DFT (r2SCAN) gives SrScP (P4/nmm) a unit cell dimension a of 4.194 Å, a c-axis lattice parameter of 9.770 Å, a mass density of 3.161 g/cc, a mean distance to the closest neighbouring atom of 2.872 Å and a shortest interatomic distance d_min of 2.673 Å. r2SCAN+rVV10 predicts that a two-dimensional (2D) nanosheet of Mg2VI6 (C2/m) (1 layer) has an orientationally averaged effective hole mass (harmonic average) of 3.751 m_e and a maximum local spin moment of 2.791 Bohr magnetons. hybrid DFT (HSE06) gives Hf7Ti5N16 (Pm) an avg. distance from Hf to its 6 NNs of 2.199 Å and an avg. distance from Ti to its 6 NNs of 2.125 Å. DFT (r2SCAN) gives the (010) facet of BaRh2Si2 (P2_1/c) (13.3 Å film) a calculated band gap of 0.00 eV. rev-vdW-DF2 gives the (100) facet of BaCuSe2 (P4/nmm) (9.1 Å film) a work function φ of 4.78 eV. DD-r2SCANH gives La2FeAlO6 (C2/m) (remark: not the ground state) a calculated maximum bandgap in the neighbourhood of the Fermi energy of 3.967 eV, a calculated occupied-unoccupied gap of 3.967 eV and a maximum local spin moment of 4.169 Bohr magnetons. PBEsol+DMFT gives TaFe (Pm-3m) a long-time d-shell moment in the paramagnet (maximum over sites) of 0.883 Bohr magnetons and a maximum short-time (τ = 0) d-shell moment of 1.865 Bohr magnetons. DFT (PBEsol) predicts that Pb substituting for Sb (PbSb) (site 1 of 3) in Ba2AgZn3Sb4 (C222) (1 in 12) has a substitution energy of 0.38 eV. DFT (PBEsol) predicts that the (10-10) surface of YPt2Ga (P63/mmc) (11.3 Å film) has a density of states within about 0.2 eV of the Fermi energy of 0.482 states/eV per atom. hybrid DFT (HSE06) predicts that a neutral vacant La site (VLa) (11-fold site) in La2CoGe2 (C2/m) (30-atom cell) has a density of states within about 0.4 eV of the Fermi energy of 0.529 states/eV per atom. MACE-MPA-0 (machine-learned potential) gives a neutral vacant La site (VLa) in La2CuZnSi2 (P-6m2) (24-atom cell, from the pure elements) a ΔE_f of 3.62 eV. hybrid DFT (HSE06) predicts that Ni5Pt3Sn8 (C2/m) (remark: doubtful: it includes the strain energy of another functional's geometry) has an E_f of -0.45 eV per atom.